Simulation summary

ScHf2N (P3m1), dilute O solute | r2SCAN | solution energy of O on the N site: -6.80 eV | heat of solution of oxygen on the nitrogen sublattice at the solubility limit: 0.21 eV | relaxation volume of O on the N site: -2.0 Å³